Simulation summary

Ta₃Pd₂ (I4/mmm, tetragonal)
functional: r²SCAN
phonon-limited resistivity at 300 K: 19.9 μΩ cm